Simulation summary

fcc Ru (001) surface, thickness t = 3.8 Å | DFT-LDA | near-Fermi-level density of states (DOS, window half-width ≈ 0.2 eV): 1.889 states/eV per atom
Al2Zn (10-10) surface [P-3m1, no. 164], thickness t = 9.7 Å | DFT (PBE) | near-Fermi-level density of states (DOS, window half-width ≈ 0.2 eV): 0.358 states/eV per atom
PtFeMn (11-20) surface [P3m1, no. 156], thickness t = 6.4 Å | DFT-LDA (remark: doubtful: the differences between the cells may be largely numerical noise or rounding) | near-Fermi-level density of states (DOS, window half-width ≈ 0.2 eV): 1.519 states/eV per atom
Al2CuNi (100) surface [Imm2, no. 44], thickness t = 8.2 Å | DFT-LDA (remark: doubtful) | near-Fermi-level density of states (DOS, window half-width ≈ 0.2 eV): 0.398 states/eV per atom